Computed values

* OH-terminated α-cristobalite SiO₂(101) with 4.9 single Si-OH groups per nm², band of the symmetric Si-C stretch of CH3 bonded to Si (one mode per cell) at the reacting site after the step O-H* + SiMe3(NEt2) → O-SiMe2(NEt2)* + CH4, 1.6 nm² surface cell: PBEsol (remark: not checked against measurements; the product may have lower forms; less sure, as it couples to atoms that were held; rough, from few k-points) in-plane IR intensity per cell (x + y) 16 km/mol
* Si(100)-(2×1) surface made up of H–Si–Si–OH dimers with all OH groups on one side of the row, band of the umbrella of CH3 bonded to N (3 modes per cell) at the reacting site after the step O-H* + Hf(NEtMe)4 → O-Hf(NEtMe)3* + HNEtMe, 1.2 nm² surface cell: PBEsol (remark: not checked against measurements; the product may have lower forms) per-cell infrared absorption intensity for light polarized normal to the surface 0.8 km/mol
* β-Si₃N₄(0001) surface terminated with 6.0 NH₂ and 6.0 NH per nm², band of the symmetric N-H stretch of hydrogen-bonded NH2 bonded to Si (one mode per cell) at the reacting site after the step Ru(chd)(CO)3 → Ru(chd)(CO)2* + CO (chd = 1,3-cyclohexadiene), 1.5 nm² surface cell: r²SCAN+rVV10 (remark: not checked against measurements; the product may have lower forms) per-cell infrared absorption intensity for light polarized normal to the surface 11 km/mol
* uncovered (0001) face of ruthenium, band of the C-C stretch of CH3 bonded to C (mixed with the symmetric N-C stretch of CH bonded to two C and N; Ru-N stretch of N bonded to two C and Ru; the 4th highest in wavenumber of 4 such; one mode per cell) at the reacting site after the step SiH3(NiPr2) → SiH3* + NiPr2*, 1.0 nm² surface cell: r²SCAN+rVV10 (remark: not checked against measurements; the product may have lower forms) per-cell infrared absorption intensity for light polarized normal to the surface 5.5 km/mol
* amorphous InGaZnO4 with 6.9 OH per nm², band of the O-H stretch of OH bonded to two Zn (one mode per cell) at the reacting site before the step O-H* + Si(OEt)4 → O-Si(OEt)3* + EtOH, 1.2 nm² cell: r²SCAN+rVV10 (remark: not checked against measurements; one small patch, and a learned potential made the glass) per-cell infrared absorption intensity for light polarized normal to the surface 13 km/mol
* monoclinic HfO₂(001) after amination, bearing bridging NH₂ at 3.8 nm⁻² and bridging OH at 3.8 nm⁻², band of the Mo-N stretch of NH bonded to two Hf and Mo (mixed with the skeletal bend at Hf bonded to N and five O; one mode per cell) at the reacting site after the step N-H* + MoO2Cl2 → N-MoO2Cl* + HCl, 1.1 nm² surface cell: PBEsol (remark: not checked against measurements; the product may have lower forms; rough, from few k-points) in-plane IR intensity per cell (x + y) 94 km/mol